Calculated properties

PBE0-D3(BJ) run on gaseous SnH2Cl2 finished: Sn-H distance (centre to ligand) = 1.697 Å, Sn-Cl distance (centre to ligand) = 2.318 Å, intrinsic atomic orbital charge on the central Sn = 1.02 e, Bader charge on the central Sn = 1.75 e
ωB97X-D3(BJ) run on gaseous SnHBr3⁻, doublet, anion of: tribromohydridotin finished: Sn-H distance = 1.729 Å, Sn-Br distance (center to ligand) = 2.640 Å, smallest Br-Sn-Br angle = 118 degrees, largest Br-Sn-Br angle = 120 degrees, Br-Sn-H angle = 96 degrees
PBE0-D3(BJ) run on gaseous SnH2F2 finished: Sn-H distance (centre to ligand) = 1.694 Å, Sn-F distance (centre to ligand) = 1.911 Å, intrinsic atomic orbital charge on the central Sn = 1.49 e, Bader charge on the central Sn = 2.04 e
ωB97X-D3(BJ) run on gaseous SnH(SiH3)⁻, doublet, anion of: hydrido(silyl)tin finished: Sn-H distance (center to ligand) = 1.790 Å, Sn-Si distance = 2.596 Å, H-Sn-Si angle = 90 degrees
PBE0-D3(BJ) run on gaseous SnH3Cl finished: Sn-H distance (centre to ligand) = 1.702 Å, Sn-Cl distance (centre to ligand) = 2.336 Å, intrinsic atomic orbital charge on the central Sn = 0.81 e, Bader charge on the central Sn = 1.57 e
ωB97X-D3(BJ) run on gaseous SnH2(OMe)2, name: dihydridodimethoxotin finished: Sn-H distance (center to ligand) = 1.697 Å, Sn-O distance (center to ligand) = 1.957 Å, H-Sn-H angle = 119 degrees, smallest H-Sn-O angle = 105 degrees, largest H-Sn-O angle = 111 degrees, O-Sn-O angle = 106 degrees
ωB97X-D3(BJ) run on gaseous SnH(NH2)3, name: triamidohydridotin finished: Sn-H distance (center to ligand) = 1.705 Å, Sn-N distance (center to ligand) = 2.018 Å, smallest H-Sn-N angle = 107 degrees, largest H-Sn-N angle = 120 degrees, smallest N-Sn-N angle = 102 degrees, largest N-Sn-N angle = 120 degrees
ωB97X-D3(BJ) run on gaseous SnH(NMe2), name: (dimethylamido)hydridotin finished: Sn-H distance (center to ligand) = 1.773 Å, Sn-N distance = 2.009 Å, H-Sn-N angle = 92 degrees
ωB97X-D3(BJ) run on gaseous SnH3Ph⁺, doublet, cation of: trihydrido(phenyl)tin finished: Sn-H distance (center to ligand) = 1.688 Å, Sn-C distance (center to ligand) = 2.203 Å, smallest C-Sn-H angle = 102 degrees, largest C-Sn-H angle = 105 degrees, smallest H-Sn-H angle = 114 degrees, largest H-Sn-H angle = 116 degrees
ωB97X-D3(BJ) run on gaseous SnHBr3⁺, doublet, cation of: tribromohydridotin finished: Sn-H distance = 1.674 Å, shortest Sn-Br distance (center to ligand) = 2.371 Å, longest Sn-Br distance (center to ligand) = 2.504 Å, smallest Br-Sn-Br angle = 71 degrees, largest Br-Sn-Br angle = 111 degrees, smallest Br-Sn-H angle = 114 degrees
ωB97X-D3(BJ) run on gaseous SnH2(tBu)⁺, singlet, cation of: (tert-butyl)dihydridotin finished: Sn-H distance (center to ligand) = 1.696 Å, Sn-C distance (center to ligand) = 2.136 Å, C-Sn-H angle = 123 degrees, H-Sn-H angle = 114 degrees
ωB97X-D3(BJ) run on gaseous SnH2(CF3), name: dihydrido(trifluoromethyl)tin finished: Sn-H distance (center to ligand) = 1.709 Å, Sn-C distance = 2.208 Å, C-Sn-H angle = 106 degrees, H-Sn-H angle = 111 degrees
ωB97X-D3(BJ) run on gaseous SnH2(PH3), name: dihydrido(phosphine)tin finished: Sn-H distance (center to ligand) = 1.768 Å, Sn-P distance = 2.653 Å, H-Sn-H angle = 92 degrees, H-Sn-P angle = 81 degrees
ωB97X-D3(BJ) run on gaseous SnH(OMe)2⁺, singlet, cation of: hydridodimethoxotin finished: Sn-H distance (center to ligand) = 1.670 Å, Sn-O distance (center to ligand) = 1.874 Å, smallest H-Sn-O angle = 122 degrees, largest H-Sn-O angle = 127 degrees, O-Sn-O angle = 111 degrees
ωB97X-D3(BJ) run on gaseous SnH(OH)2⁺, singlet, cation of: hydridodihydroxotin finished: Sn-H distance (center to ligand) = 1.667 Å, Sn-O distance (center to ligand) = 1.881 Å, smallest H-Sn-O angle = 121 degrees, largest H-Sn-O angle = 130 degrees, O-Sn-O angle = 110 degrees
PBE0-D3(BJ) run on gaseous SnH2Et2 finished: Sn-H distance (centre to ligand) = 1.719 Å, Sn-C distance (centre to ligand) = 2.156 Å, intrinsic atomic orbital charge on the central Sn = 0.82 e, Bader charge on the central Sn = 1.46 e
ωB97X-D3(BJ) run on gaseous SnH3(SH), name: trihydrido(sulfanyl)tin finished: Sn-H distance (center to ligand) = 1.700 Å, Sn-S distance = 2.388 Å, smallest H-Sn-H angle = 110 degrees, largest H-Sn-H angle = 111 degrees, smallest H-Sn-S angle = 105 degrees, largest H-Sn-S angle = 109 degrees